We ran r²SCAN on a NaTlBaO3(10-1) slab [C2/c, no. 15] and found that its γ_surf is 0.57 J m-2. We ran r²SCAN on a Sc3MgAg4(11-23) slab [R-3m, no. 166] and found that its γ_surf is 1.33 J m-2.